one C atom replacing Si in the vicinity of the SiO₂/4H-SiC(112̄0) interface, a-SiO₂ side, 0.6 Å from interface 2, local coordination 1 C + 3 O by r²SCAN (remark: one site in one model; involves a charge that breaks a bond of the interface's own; the same calculation in HSE06 missed its lab check) -> 0/-1 trap level above the valence band edge of 4H-SiC 1.79 eV